Computed values

Within PBEsol with a finer k-mesh on r2SCAN+rVV10 geometries, an MFM capacitor at V = 0 (film: Pca21 Hf0.5Zr0.5O2 (001), both electrodes: TaN (111) with Ta termination) (8 cation planes thick, ordered alloy, rock-salt TaN strained to fit the film, abrupt single-domain model, polarization counted from cubic fluorite, with 1/2 F added for each outermost cation at its top interface, polarized toward the top interface) (remark: not checked against measurements; an electrode reconstructed; an electrode reconstructed in the reference capacitor; includes any change in the interface's reconstruction) is found to have an energy change from the stoichiometric interface (relative to F2 at 0 K, uncorrected) of -3.94 eV per F added.